[BEEF-vdW] TaNi (P4/mmm), neutral Ta-on-Ni antisite, Ni-rich limit, 32-atom supercell (remark: doubtful: it includes the strain energy of another functional's geometry): formation energy = 2.10 eV
[r2SCAN] La2Pd4InAl3 (C222), neutral Al-on-La antisite, 30-atom cell, μ_i = μ_i(pure element) (remark: doubtful): formation energy = 2.89 eV
[r2SCAN] UIrSi (Pnma), neutral He interstitial, 24-atom cell, μ_i = μ_i(pure element) (remark: doubtful: it includes the strain energy of another functional's geometry): formation energy = 2.08 eV
[r2SCAN] Ir4CuGa3 (I4/mmm), neutral Ga-on-Cu antisite, 32-atom cell, μ_i = μ_i(pure element): formation energy = -1.09 eV
[r2SCAN] V2WSi6 (C222), neutral vanadium-on-Si antisite (10-fold site), 36-atom cell, μ_i = μ_i(pure element): formation energy = 1.12 eV
[MS-PBEl] Hf3TiNbN5 (R3m), neutral Hf vacancy (site 1 of 3), 40-atom cell, μ_i = μ_i(pure element) (remark: doubtful: it includes the strain energy of another functional's geometry): formation energy = 1.83 eV
[LAK] Mg2ZrO4 (C2/m), neutral Mg vacancy, 42-atom cell, μ_i = μ_i(pure element) (remark: doubtful: it includes the strain energy of another functional's geometry): formation energy = 8.96 eV
[PET-OMat-S (machine-learned potential)] Ti2RhPtCu2Al2 (P-4m2), neutral Pt vacancy, 32-atom cell, μ_i = μ_i(pure element): formation energy = 3.04 eV
[r2SCAN+rVV10] TaWSe2Te2 (P3m1), neutral Se-on-Te antisite (site 4 of 4), 36-atom cell, μ_i = μ_i(pure element): formation energy = -0.73 eV
[MACE-MPA-0 (machine-learned potential)] tungsten mononitride (Pm-3m), neutral W vacancy, N-rich limit, 48-atom supercell: formation energy = 1.43 eV
[PET-OMat-S (machine-learned potential)] Al6P3As2Sb (Cm), neutral As-on-P antisite (site 2 of 3), 72-atom cell, μ_i = μ_i(pure element): formation energy = 0.20 eV
[PET-OMat-S (machine-learned potential)] Zn6S5Te (C2), neutral Zn vacancy (site 2 of 3), 36-atom cell, from the pure elements: formation energy = 3.40 eV
[r2SCAN+D3(BJ)-ATM] WMoSSe3, neutral Se vacancy (site 2 of 3) in a sheet, 36-atom cell, μ_i = μ_i(pure element): formation energy = 2.87 eV
[BEEF-vdW] CaZnGa3 (I-4m2), neutral Ga vacancy (5-fold site), 25-atom cell, from the pure elements (remark: doubtful: it includes the strain energy of another functional's geometry): formation energy = 0.56 eV
[HSE06] CaAg2Cu9 (C2/m), neutral Ag-on-Cu antisite (site 1 of 3), 36-atom cell, μ_i = μ_i(pure element) (remark: doubtful: it includes the strain energy of another functional's geometry): formation energy = 0.56 eV
[r2SCAN+SOC] Mg5In2Ga (C2/m), neutral Mg vacancy (next to 4 Ga and 8 Mg), 32-atom cell, μ_i = μ_i(pure element) (remark: doubtful: it includes the strain energy of another functional's geometry): formation energy = 0.42 eV
[r2SCAN] FePt2Ni5 (Cmmm), neutral Pt-on-Fe antisite, 32-atom cell, μ_i = μ_i(pure element): formation energy = 0.58 eV
[optPBE-vdW] NaBa3SbO6 (R-3c), neutral Ba vacancy, 44-atom cell, μ_i = μ_i(pure element) (remark: doubtful: it includes the strain energy of another functional's geometry): formation energy = 8.38 eV
[PBEsol] HfTa4VC4 (R-3m), neutral Ta vacancy (site 1 of 2), 40-atom cell, from the pure elements: formation energy = 5.76 eV
[r2SCAN] Na2CdSnCl6 (R3), neutral Cu interstitial, 30-atom cell, μ_i = μ_i(pure element): formation energy = 2.04 eV
[MACE-MPA-0 (machine-learned potential)] BaSrTe2 (P4/mmm), neutral Te vacancy (next to 2 Ba and 4 Sr), 32-atom cell, μ_i = μ_i(pure element): formation energy = 3.59 eV
[PBEsol] Ta7NbC8 (P2/m), neutral C vacancy (site 3 of 4), 32-atom cell, μ_i = μ_i(pure element): formation energy = 0.59 eV
[r2SCAN] In3GaP4 (Pmm2), neutral In-on-Ga antisite, 32-atom cell, μ_i = μ_i(pure element): formation energy = 0.22 eV
[PET-OMAD-S (machine-learned potential)] Sn3Ge3Si (Cm), neutral Sn vacancy (site 4 of 6), 42-atom cell, μ_i = μ_i(pure element): formation energy = 0.98 eV
[rVV10] Sc4MoAl3 (I4/mmm), neutral Sc vacancy, 32-atom cell, μ_i = μ_i(pure element) (remark: doubtful: it includes the strain energy of another functional's geometry): formation energy = 2.79 eV
[r2SCAN+D3(BJ)] RbO8 (P4/mmm), neutral interstitial Rb, Rb-rich limit, 36-atom supercell: formation energy = -2.03 eV
[PBEsol] K2Pb2AsSb (P3m1), neutral Sb vacancy, 24-atom cell, μ_i = μ_i(pure element) (remark: doubtful): formation energy = 1.33 eV
[r2SCAN] Ga2Al2N3As (Cm), neutral As-on-Ga antisite (site 3 of 4), 32-atom cell, μ_i = μ_i(pure element): formation energy = 2.47 eV
[LDA] ZrTi3N (Pm-3m), neutral Ti vacancy, 40-atom cell, μ_i = μ_i(pure element) (remark: doubtful: it includes the strain energy of another functional's geometry): formation energy = 3.90 eV
[r2SCAN+D4] In4S3Se3 (Cm), neutral In vacancy (site 4 of 4), 30-atom cell, μ_i = μ_i(pure element) (remark: doubtful: it includes the strain energy of another functional's geometry): formation energy = 4.02 eV
[r2SCAN+D4+SOC] Hg4SSe3 (Pmm2), neutral Se-on-S antisite, 32-atom cell, from the pure elements (remark: doubtful: it includes the strain energy of another functional's geometry): formation energy = -0.03 eV
[vdW-DF3-opt1] Ni2InBi (P-6m2), neutral In-on-Bi antisite (site 1 of 2), 36-atom cell, μ_i = μ_i(pure element) (remark: doubtful: it includes the strain energy of another functional's geometry): formation energy = -0.41 eV